When Bi2IrHf5 (I4/mcm) is calculated with r2SCAN, with independent particles, the film extinction coefficient at 193 nm is 2.54, the refractive index n of the film at 193 nm is 1.97 and the film thickness required to reach an optical density of 3 at 193 nm is 41 nm.